Within r2SCAN, tetragonal OsTa2B2 [P4/mnc] is found to have a density of 16.08 g/cm³, an energy above competing phases of 9 meV/atom, a cohesive energy of 7.94 eV/atom and a states at Fermi level of 0.38 per eV per atom.